Relaxed structures from a DFT study of interstitial O at the Ga core of the perfect 60° dislocation in GaAs (F-43m)

They can include metastable forms and reference structures, such as a clean host or a free molecule. Learned potentials proposed many of the starting structures, and made any amorphous part.

The defect in the dipole's cell (As288Ga288O, charge -2), relaxed in r2SCAN:
577
Lattice="18.9511 -19.7375 -0.8986 22.6495 19.7375 0.508 0 0 16.0337" pbc="T T T"
As 23.007 -3.716 -0.008
Ga 18.334 -2.88 -0.011
Ga 25.314 -2.883 -0.015
Ga 23.18 -6.178 0.131
As 16.098 -3.754 0.083
As 20.65 -16.859 0.211
Ga 23.027 -16.027 0.207
As 23.191 -13.562 0.234
As 25.606 -10.282 0.223
Ga 20.927 -9.456 0.218
As 20.871 -6.996 0.156
As 27.955 -6.93 0.195
Ga 16.267 -6.194 0.222
As 30.337 -3.459 0.155
Ga 16.121 -16.035 0.278
As 16.275 -13.58 0.332
Ga 25.555 -12.77 0.25
Ga 18.58 -12.741 0.268
As 18.622 -10.286 0.266
Ga 27.953 -9.445 0.265
Ga 30.3 -6.002 0.273
Ga 14.07 -9.48 0.39
As 14.011 -7.058 0.392
Ga 11.644 -3.017 0.418
As 11.139 -0.643 0.386
As 11.785 -10.289 0.519
Ga 32.849 -2.751 0.526
Ga 9.474 -6.367 0.626
As 7.161 -7.046 0.733
As 9.47 -3.985 0.75
As 40.449 -0.439 0.659
Ga 35.86 0.452 0.725
As 33.399 -0.303 0.792
Ga 5.166 -2.855 0.885
As 36.455 2.87 0.856
Ga 1.209 0.444 1.049
Ga 32.207 3.95 1.022
Ga 34.448 7.042 0.972
As 5.706 -0.441 1.077
Ga 8.13 0.332 1.071
As 8.821 2.74 1.137
As 32.136 6.346 1.077
As 29.923 3.22 1.212
Ga 27.549 7.095 1.243
Ga 29.813 10.284 1.172
Ga 11.359 3.448 1.274
As 11.317 5.998 1.251
Ga 13.652 6.922 1.334
As 13.66 9.44 1.277
As 27.517 9.511 1.265
Ga 25.45 3.738 1.412
As 18.407 6.149 1.41
As 25.311 6.186 1.353
Ga 20.711 6.981 1.406
As 20.67 9.443 1.383
Ga 16.003 10.266 1.353
Ga 22.972 10.283 1.358
As 23.026 12.74 1.39
As 16.069 12.752 1.357
Ga 18.425 13.556 1.405
Ga 25.327 13.594 1.351
As 25.5 16.044 1.43
As 14.445 -0.543 1.546
As 16.256 2.833 1.466
As 23.212 2.861 1.496
Ga 18.557 3.684 1.49
As 18.632 16.019 1.466
Ga 21 16.863 1.477
As 28.117 -0.465 1.674
As 21.349 -0.444 1.728
Ga 16.675 0.387 1.663
Ga 23.602 0.418 1.697
As 19.516 -3.718 2.015
As 26.597 -3.674 2.038
Ga 21.791 -2.884 1.969
Ga 29.886 0.999 2.007
Ga 14.932 -2.926 2.07
Ga 28.968 -2.833 2.115
Ga 19.543 -16.022 2.225
Ga 22.042 -12.737 2.24
As 22.092 -10.272 2.224
Ga 24.423 -9.46 2.219
As 17.42 -7.013 2.226
As 24.385 -6.987 2.151
Ga 19.699 -6.172 2.153
Ga 26.713 -6.15 2.176
As 17.211 -16.88 2.263
As 19.713 -13.564 2.263
As 29.121 -10.322 2.289
Ga 17.485 -9.458 2.276
As 31.481 -6.894 2.308
Ga 15.187 -12.727 2.353
As 15.201 -10.292 2.379
Ga 12.871 -6.262 2.414
As 12.749 -3.85 2.401
Ga 10.64 -9.516 2.546
Ga 33.86 -6.133 2.456
As 34.045 -3.655 2.5
As 10.614 -7.119 2.603
Ga 36.469 -2.866 2.581
As 37.02 -0.437 2.664
Ga 39.383 0.422 2.667
Ga 6.072 -6.204 2.763
Ga 8.459 -3.092 2.797
As 6.157 -3.774 2.863
Ga 35.478 3.793 2.89
Ga 32.794 0.707 2.979
As 33.181 3.105 3.035
As 35.545 6.217 2.958
As 9.046 -0.727 3.099
As 2.273 -0.412 3.052
Ga 4.649 0.437 3.081
As 5.206 2.862 3.107
Ga 7.653 3.618 3.139
Ga 30.994 7.121 3.102
As 7.762 6.108 3.16
As 28.698 6.368 3.24
Ga 10.142 6.889 3.235
As 30.966 9.523 3.153
As 12.674 2.704 3.313
Ga 28.75 3.974 3.256
Ga 12.491 10.318 3.263
Ga 26.39 10.313 3.29
As 26.423 12.748 3.339
Ga 13.147 0.238 3.43
O 30.938 0.564 3.442
As 26.609 2.901 3.409
Ga 14.99 3.635 3.43
As 14.88 6.119 3.361
As 21.884 6.159 3.414
Ga 17.207 6.963 3.402
Ga 24.161 7.01 3.363
As 17.182 9.439 3.367
As 24.112 9.459 3.354
Ga 19.508 10.264 3.389
As 19.572 12.729 3.408
Ga 21.898 13.567 3.405
As 19.768 2.856 3.517
Ga 22.042 3.701 3.49
As 22.099 16.025 3.473
Ga 24.43 16.894 3.451
As 17.897 -0.445 3.713
As 24.778 -0.442 3.745
Ga 20.158 0.41 3.7
Ga 27.003 0.454 3.702
As 23.009 -3.714 4.001
Ga 18.335 -2.878 3.999
Ga 25.316 -2.878 3.999
Ga 23.18 -6.175 4.14
As 16.099 -3.752 4.092
As 20.649 -16.859 4.222
Ga 23.027 -16.027 4.217
As 23.192 -13.561 4.243
As 25.609 -10.279 4.233
Ga 20.93 -9.453 4.227
As 20.873 -6.993 4.165
As 27.964 -6.925 4.204
Ga 16.269 -6.19 4.231
As 30.37 -3.445 4.178
Ga 16.144 -16.027 4.287
As 16.286 -13.575 4.341
Ga 25.556 -12.768 4.259
Ga 18.587 -12.737 4.277
As 18.626 -10.283 4.275
Ga 27.956 -9.441 4.275
Ga 30.31 -5.989 4.285
Ga 14.073 -9.473 4.399
As 14.013 -7.053 4.401
Ga 11.643 -3.016 4.426
As 11.137 -0.643 4.394
As 11.789 -10.277 4.528
Ga 32.938 -2.769 4.515
Ga 9.473 -6.366 4.636
As 7.161 -7.046 4.742
As 40.435 -0.432 4.68
Ga 36.083 0.434 4.725
As 9.469 -3.985 4.759
As 33.772 -0.408 4.83
Ga 5.167 -2.854 4.894
As 36.495 2.876 4.865
Ga 34.451 7.056 4.981
As 5.708 -0.44 5.087
Ga 8.13 0.333 5.081
Ga 1.2 0.444 5.063
As 8.822 2.741 5.146
Ga 32.122 4.007 5.063
As 32.135 6.39 5.087
As 29.882 3.181 5.208
Ga 29.814 10.284 5.183
Ga 11.359 3.449 5.283
As 11.318 5.999 5.26
Ga 13.652 6.923 5.343
Ga 27.553 7.096 5.278
As 13.66 9.441 5.286
As 27.518 9.513 5.284
Ga 30.431 0.818 5.375
Ga 25.453 3.739 5.405
As 18.407 6.149 5.419
As 25.313 6.188 5.36
Ga 20.711 6.982 5.414
As 20.67 9.443 5.392
Ga 16.003 10.269 5.364
Ga 22.972 10.284 5.368
As 23.026 12.74 5.399
As 16.066 12.755 5.371
Ga 18.422 13.558 5.416
Ga 25.327 13.595 5.36
As 25.501 16.045 5.439
As 16.256 2.833 5.474
As 23.215 2.86 5.505
Ga 18.557 3.684 5.5
As 18.629 16.022 5.483
Ga 20.998 16.869 5.49
As 14.445 -0.543 5.554
As 21.358 -0.441 5.744
As 28.325 -0.335 5.681
Ga 16.674 0.387 5.672
Ga 23.616 0.416 5.727
As 19.518 -3.717 6.023
As 26.606 -3.654 6.042
Ga 21.793 -2.881 5.978
Ga 14.931 -2.926 6.079
Ga 28.944 -2.744 6.079
Ga 19.546 -16.021 6.238
Ga 22.044 -12.734 6.249
As 22.095 -10.268 6.233
Ga 24.427 -9.453 6.227
As 17.42 -7.013 6.234
As 24.392 -6.977 6.158
Ga 19.699 -6.17 6.162
Ga 26.721 -6.132 6.18
As 17.216 -16.879 6.279
As 19.715 -13.562 6.274
As 29.122 -10.321 6.298
Ga 17.484 -9.459 6.284
As 31.481 -6.893 6.32
Ga 15.18 -12.731 6.359
As 15.199 -10.296 6.386
Ga 12.87 -6.261 6.423
As 12.749 -3.85 6.409
Ga 33.859 -6.132 6.477
As 34.036 -3.658 6.546
Ga 10.639 -9.516 6.556
As 10.614 -7.119 6.612
Ga 36.463 -2.869 6.602
As 37.044 -0.445 6.744
Ga 39.396 0.419 6.719
Ga 32.509 0.683 6.662
Ga 6.072 -6.203 6.772
Ga 8.458 -3.092 6.806
As 6.156 -3.773 6.873
Ga 35.447 3.778 6.879
As 33.164 3.044 6.99
As 35.539 6.205 6.958
As 9.044 -0.727 7.108
As 2.273 -0.412 7.063
Ga 4.648 0.437 7.09
As 5.206 2.862 7.117
Ga 7.653 3.618 7.148
Ga 30.989 7.126 7.117
Ga 28.76 3.911 7.222
As 7.762 6.109 7.169
Ga 10.142 6.89 7.244
As 30.964 9.526 7.168
As 12.674 2.705 7.322
As 28.712 6.322 7.258
Ga 12.491 10.32 7.272
Ga 26.388 10.319 7.303
As 26.422 12.752 7.349
Ga 13.146 0.238 7.438
As 26.595 2.923 7.418
Ga 14.99 3.636 7.438
As 14.88 6.119 7.369
As 21.882 6.16 7.422
Ga 17.207 6.964 7.411
Ga 24.16 7.008 7.37
As 17.182 9.44 7.377
As 24.112 9.458 7.363
Ga 19.508 10.264 7.397
As 19.572 12.729 7.418
Ga 21.898 13.568 7.414
As 19.769 2.857 7.525
Ga 22.043 3.703 7.495
As 22.099 16.025 7.483
Ga 24.431 16.894 7.461
Ga 27.11 0.513 7.647
As 17.896 -0.446 7.721
As 24.868 -0.418 7.745
Ga 20.155 0.409 7.708
As 23.018 -3.703 8.008
Ga 18.335 -2.879 8.007
Ga 25.326 -2.863 8.002
Ga 23.185 -6.167 8.146
As 16.099 -3.753 8.1
As 20.653 -16.858 8.234
Ga 23.029 -16.026 8.227
As 25.608 -10.278 8.241
Ga 20.93 -9.451 8.235
As 20.877 -6.99 8.172
As 27.959 -6.922 8.21
Ga 16.267 -6.193 8.239
As 30.333 -3.433 8.165
Ga 16.121 -16.034 8.29
As 16.278 -13.579 8.348
As 23.193 -13.56 8.252
Ga 25.557 -12.767 8.268
Ga 18.581 -12.739 8.284
As 18.625 -10.283 8.283
Ga 27.955 -9.438 8.282
Ga 30.299 -5.979 8.287
Ga 14.069 -9.48 8.405
As 14.011 -7.058 8.408
Ga 11.643 -3.015 8.435
As 11.136 -0.642 8.403
As 11.785 -10.29 8.534
Ga 32.857 -2.728 8.521
Ga 9.474 -6.366 8.645
As 40.456 -0.44 8.71
As 33.438 -0.29 8.706
Ga 35.872 0.448 8.698
As 7.161 -7.044 8.753
As 9.47 -3.985 8.767
Ga 5.166 -2.855 8.904
As 36.461 2.868 8.859
Ga 32.144 3.952 9.024
Ga 34.443 7.04 8.983
As 5.704 -0.441 9.098
Ga 8.128 0.333 9.09
Ga 1.213 0.444 9.082
As 32.134 6.347 9.084
As 8.821 2.74 9.155
As 29.905 3.115 9.194
Ga 29.812 10.287 9.194
Ga 11.359 3.449 9.291
As 11.317 5.999 9.268
Ga 27.558 7.09 9.271
As 13.66 9.442 9.295
As 27.519 9.508 9.289
Ga 25.445 3.744 9.417
As 18.406 6.15 9.428
As 25.313 6.191 9.369
Ga 13.651 6.923 9.351
Ga 20.711 6.982 9.423
As 20.669 9.444 9.401
Ga 16.003 10.267 9.375
Ga 22.972 10.283 9.376
As 23.026 12.74 9.409
As 16.068 12.751 9.385
Ga 18.424 13.555 9.428
Ga 25.327 13.595 9.372
As 16.256 2.833 9.482
As 23.211 2.86 9.511
Ga 18.557 3.685 9.506
As 18.63 16.017 9.499
As 25.5 16.045 9.451
Ga 20.999 16.864 9.503
As 14.443 -0.544 9.561
As 21.373 -0.439 9.74
As 28.278 -0.359 9.732
Ga 16.671 0.386 9.678
Ga 23.635 0.417 9.705
As 19.519 -3.716 10.031
As 26.604 -3.656 10.048
Ga 21.795 -2.88 9.983
Ga 14.931 -2.927 10.087
Ga 28.952 -2.766 10.112
Ga 30.264 0.893 10.085
Ga 19.534 -16.024 10.243
As 22.093 -10.27 10.241
Ga 24.424 -9.454 10.235
As 17.421 -7.013 10.242
As 24.39 -6.978 10.166
Ga 19.7 -6.17 10.169
Ga 26.718 -6.134 10.189
As 17.198 -16.883 10.28
As 19.71 -13.565 10.28
Ga 22.04 -12.735 10.256
As 29.121 -10.319 10.305
Ga 17.483 -9.459 10.292
As 31.476 -6.884 10.323
Ga 15.18 -12.73 10.366
As 15.199 -10.295 10.394
Ga 12.87 -6.264 10.431
As 12.749 -3.852 10.416
Ga 33.851 -6.113 10.476
As 34.014 -3.63 10.527
Ga 10.639 -9.521 10.562
As 10.613 -7.123 10.62
Ga 36.442 -2.859 10.601
As 36.95 -0.425 10.695
Ga 39.336 0.421 10.699
Ga 6.073 -6.205 10.783
Ga 8.46 -3.093 10.814
Ga 32.559 0.717 10.809
As 6.158 -3.775 10.881
Ga 35.461 3.782 10.887
As 33.171 3.076 11.007
As 35.539 6.208 10.966
As 9.047 -0.728 11.115
As 2.274 -0.413 11.081
Ga 4.65 0.437 11.104
As 5.206 2.862 11.127
Ga 30.996 7.112 11.111
Ga 7.653 3.619 11.157
Ga 28.763 3.918 11.197
As 7.762 6.109 11.177
As 30.966 9.515 11.171
As 12.675 2.704 11.33
As 28.713 6.325 11.257
Ga 10.142 6.891 11.252
Ga 12.489 10.326 11.278
Ga 26.391 10.311 11.31
Ga 13.147 0.237 11.447
As 26.599 2.918 11.421
Ga 14.991 3.635 11.446
As 14.88 6.119 11.377
As 21.884 6.158 11.43
Ga 17.206 6.964 11.42
Ga 24.161 7.008 11.377
As 17.181 9.44 11.387
As 24.112 9.458 11.372
Ga 19.507 10.264 11.407
As 19.571 12.729 11.429
As 26.424 12.746 11.358
Ga 21.898 13.566 11.425
As 19.768 2.856 11.532
Ga 22.041 3.701 11.502
As 22.098 16.023 11.497
Ga 24.429 16.894 11.472
As 17.897 -0.447 11.724
Ga 20.158 0.409 11.704
Ga 27.039 0.496 11.682
As 24.815 -0.434 11.758
As 23.012 -3.71 12.016
Ga 18.334 -2.88 12.013
Ga 25.318 -2.873 12.008
As 16.098 -3.754 12.108
As 20.64 -16.861 12.239
Ga 23.022 -16.028 12.234
As 25.606 -10.28 12.249
Ga 20.928 -9.453 12.243
As 20.874 -6.993 12.181
As 27.957 -6.925 12.218
Ga 16.267 -6.193 12.247
Ga 23.182 -6.173 12.155
As 30.338 -3.442 12.186
Ga 16.125 -16.033 12.299
As 23.189 -13.562 12.26
Ga 25.554 -12.769 12.276
Ga 18.58 -12.739 12.292
As 18.623 -10.284 12.291
Ga 27.953 -9.441 12.291
Ga 30.298 -5.987 12.3
As 16.277 -13.579 12.356
Ga 14.068 -9.48 12.414
As 14.011 -7.058 12.416
Ga 11.643 -3.018 12.442
As 11.138 -0.645 12.411
As 11.785 -10.29 12.543
Ga 32.865 -2.747 12.535
Ga 9.474 -6.369 12.652
As 40.404 -0.43 12.703
Ga 35.908 0.443 12.725
As 7.162 -7.053 12.76
As 9.47 -3.988 12.775
As 33.508 -0.324 12.775
Ga 5.169 -2.854 12.911
As 36.469 2.867 12.87
Ga 32.134 3.968 13.038
Ga 34.445 7.041 12.992
As 5.714 -0.442 13.105
Ga 8.135 0.333 13.098
Ga 1.181 0.444 13.084
As 32.131 6.358 13.095
As 8.824 2.742 13.163
As 29.894 3.124 13.187
Ga 29.815 10.276 13.2
Ga 11.361 3.45 13.299
As 11.318 6 13.276
Ga 27.562 7.078 13.281
As 13.659 9.444 13.301
As 27.522 9.498 13.298
Ga 25.45 3.744 13.421
As 18.407 6.147 13.435
As 25.313 6.189 13.378
Ga 13.652 6.925 13.358
Ga 20.711 6.98 13.43
As 20.67 9.441 13.409
Ga 16 10.276 13.381
Ga 22.972 10.281 13.385
As 23.028 12.737 13.416
As 16.06 12.766 13.387
Ga 18.418 13.564 13.434
Ga 25.328 13.595 13.376
As 16.256 2.832 13.491
As 23.213 2.861 13.52
Ga 18.557 3.682 13.515
As 18.614 16.03 13.501
As 25.504 16.044 13.456
Ga 20.984 16.869 13.508
As 14.445 -0.544 13.569
As 21.347 -0.445 13.748
As 28.257 -0.367 13.733
Ga 16.675 0.385 13.685
Ga 23.598 0.416 13.714
As 19.515 -3.719 14.039
Ga 21.791 -2.884 13.991
Ga 30.256 0.882 14.011
As 26.597 -3.663 14.057
Ga 14.931 -2.928 14.095
Ga 28.941 -2.775 14.121
As 22.092 -10.272 14.249
Ga 24.423 -9.457 14.243
As 24.387 -6.983 14.175
Ga 19.698 -6.173 14.177
Ga 26.716 -6.141 14.198
As 17.196 -16.883 14.293
Ga 19.533 -16.024 14.253
As 19.709 -13.565 14.289
Ga 22.04 -12.737 14.265
As 29.121 -10.322 14.313
Ga 17.483 -9.461 14.301
As 17.419 -7.015 14.251
As 31.478 -6.893 14.332
Ga 15.18 -12.731 14.375
As 15.198 -10.296 14.403
Ga 12.869 -6.265 14.439
As 12.749 -3.853 14.425
Ga 33.851 -6.116 14.491
Ga 10.639 -9.523 14.571
As 10.613 -7.124 14.629
As 34.01 -3.631 14.552
Ga 36.438 -2.86 14.617
As 36.939 -0.424 14.739
Ga 39.33 0.422 14.725
Ga 6.073 -6.205 14.787
Ga 8.46 -3.092 14.822
Ga 32.528 0.717 14.808
As 6.159 -3.775 14.889
Ga 35.468 3.782 14.895
As 33.175 3.065 15.003
As 35.537 6.207 14.976
As 9.048 -0.727 15.124
As 2.274 -0.414 15.072
Ga 4.649 0.438 15.103
As 5.205 2.862 15.132
Ga 30.998 7.107 15.128
Ga 7.653 3.618 15.163
Ga 28.76 3.896 15.211
As 7.761 6.108 15.185
As 30.966 9.511 15.183
As 12.674 2.704 15.339
As 28.716 6.309 15.271
Ga 10.141 6.889 15.26
Ga 12.49 10.319 15.287
Ga 26.389 10.317 15.312
As 26.593 2.914 15.436
As 14.88 6.119 15.385
As 21.882 6.158 15.438
Ga 17.206 6.964 15.426
Ga 24.159 7.006 15.387
As 17.181 9.44 15.39
As 24.112 9.456 15.38
Ga 19.507 10.263 15.413
As 19.572 12.729 15.43
As 26.423 12.75 15.363
Ga 21.898 13.566 15.429
Ga 13.148 0.238 15.454
As 19.768 2.855 15.541
Ga 14.99 3.635 15.454
Ga 22.042 3.702 15.512
As 22.099 16.024 15.494
Ga 24.431 16.893 15.474
As 17.893 -0.448 15.736
Ga 20.152 0.408 15.719
Ga 26.988 0.488 15.656
As 24.778 -0.447 15.754
